We ran evGW0@r²SCAN on Sb2Te5 [Fdd2] and found that its calculated smallest direct gap is 1.209 eV.
When PbGe₄S₂Se₃ [R3m] is calculated with HSEsol, the calculated smallest direct gap is 0.586 eV.